DFT results

1. YCl3 (space group C2/m): rVV10 computed smallest direct gap 4.516 eV